Bi4Ga4CdCu (C222, orthorhombic), at p = 4.5 GPa by DFT-LDA => density of states within about 0.2 eV of the Fermi level 0.420 states/eV per atom
ordered Ga0.5Al0.5Bi (Pmc21, orthorhombic) by rSCAN (remark: doubtful) => density of states within about 0.2 eV of the Fermi level 0.021 states/eV per atom
hcp elemental tantalum by MS2 => density of states within about 0.2 eV of the Fermi level 1.240 states/eV per atom, mean Fermi velocity 4.832 10⁵ m/s, energy relative to the bcc structure 298.1 meV/atom
AlScIn2O6 (P4/mmm, tetragonal) by DFT (PBE) => density of states within about 0.2 eV of the Fermi level 0.358 states/eV per atom
δ-WN (P-6m2) by AM05 => density of states within about 0.2 eV of the Fermi level 0.497 states/eV per atom, mean Fermi velocity 7.248 10⁵ m/s
CoPt2RuSi4 (Pm), at 6 GPa by SCAN => density of states within about 0.2 eV of the Fermi level 0.180 states/eV per atom, spin polarisation near the Fermi level 25.31 %, largest spin moment on one atom 0.240 μB
FeNi (R-3m, rhombohedral), ε_biax = +1.5% in the (0001) plane by RPBE => density of states within about 0.2 eV of the Fermi level 0.887 states/eV per atom, mean Fermi velocity 3.476 10⁵ m/s, spin polarisation near the Fermi level -60.01 %, largest spin moment on one atom 2.513 μB; vs experiment: unstrained Fe0.5Ni0.5 (alloy, Fm-3m): ordered moment 2.6 μB (for Fe, neutron diffraction and magnetometry)
NbN (niobium(III) nitride) (Fm-3m, cubic) by RPBE => density of states within about 0.2 eV of the Fermi level 0.465 states/eV per atom, mean Fermi velocity 8.500 10⁵ m/s
InAgAu3 (P3m1, trigonal), ε_biax = +2% in the (0001) plane by PBE+D3 => density of states within about 0.2 eV of the Fermi level 0.324 states/eV per atom, energy relative to the unstrained cell 6.072 meV/atom, mean in-plane stress, positive in tension 2.534 GPa
MoN (molybdenum mononitride) (P63/mmc, hexagonal), uniaxially strained by -0.8% along [11-20] by DFT (PBEsol) => density of states within about 0.2 eV of the Fermi level 0.380 states/eV per atom, energy relative to the unstrained cell 1.139 meV/atom, uniaxial stress, positive in tension -4.474 GPa
PtIrW2 (Pmm2, orthorhombic), ε_biax = -1.5% in the (100) plane by DFT (PBEsol) => density of states within about 0.2 eV of the Fermi level 0.487 states/eV per atom, mean Fermi velocity 5.148 10⁵ m/s, energy relative to the unstrained cell 15.24 meV/atom, mean in-plane stress, positive in tension -11.19 GPa
CuO (copper monoxide) (P4/nmm, tetragonal) by LDA (VWN) => density of states within about 0.2 eV of the Fermi level 0.494 states/eV per atom, mean Fermi velocity 4.815 10⁵ m/s
alpha-ZrSi (Pnma) by AM05 => density of states within about 0.2 eV of the Fermi level 0.272 states/eV per atom
Ga2Cu (Amm2, orthorhombic), at p = 1.5 GPa by DFT (PBEsol) (remark: doubtful) => density of states within about 0.2 eV of the Fermi level 0.318 states/eV per atom
ReMoS4 (P-6m2, hexagonal) by r²SCAN+rVV10 => density of states within about 0.2 eV of the Fermi level 0.557 states/eV per atom
TaAlN2O (Fmmm, orthorhombic) by SCAN (remark: doubtful) => density of states within about 0.2 eV of the Fermi level 0.018 states/eV per atom